Crystal, Space group, Case, Theory, Remark, Result, expt.
"film of IrGe(011) [Pnma] on HoHg(100) [Pm-3m], fit 2", -, -, r2SCAN+rVV10, -, work of interfacial separation 3.92 J/m^2; shortest distance across the interface 2.74 Å; contact potential difference Φ(film) − Φ(substrate) 1.41 eV, -
YZr5N6, P-3m1, -, r²SCAN, -, magnetization M 0.0 Bohr magnetons per atom, -
ReB2-type MnB2, P63/mmc, spin polarization neglected, r²SCAN, -, density 5.56 g cm⁻³; cohesive energy per atom 5.43 eV atom⁻¹; Fermi-level density of states 0.297 per eV per atom, MnB2 (P6/mmm): density = 5.3 g/cm³
"In0.25Al0.1875Ga0.5625As/Al0.3125Ga0.6875As0.75Sb0.25 heterojunction, coherently strained to (001)-oriented GaAs", -, -, HSE06 + spin-orbit coupling, -, conduction band offset of the second layer with respect to the first layer 0.341 eV; valence band offset of the first layer with respect to the second layer -0.240 eV; calculated Eg(first layer) 1.26 eV; calculated Eg(second layer) 1.37 eV, -
V–In2AsP(110) interface, -, -, r²SCAN, -, interface energy -0.0600 J/m^2, -
NbN(100) [Fm-3m] on TeO2(101) [P41212], -, -, r2SCAN+rVV10 with HSE06 band edges, this method failed a lab check: a barrier's change between two metals on one substrate, Schottky barrier to the conduction band 1.20 eV; Schottky barrier to the valence band 2.92 eV, -
film of InTe(111) [Fm-3m] on WN(0001) [P-6m2], -, -, r2SCAN+rVV10, -, work of interfacial separation 2.31 J/m^2; shortest distance across the interface 2.62 Å; contact potential difference Φ(film) − Φ(substrate) -0.293 eV, -
P-3m1 ZrTe2(0001) on P-6m2 TaN(10-10), -, -, r2SCAN+rVV10, -, work of interfacial separation 0.380 J/m^2; shortest distance across the interface 3.26 Å; contact potential difference Φ(film) − Φ(substrate) -0.419 eV, -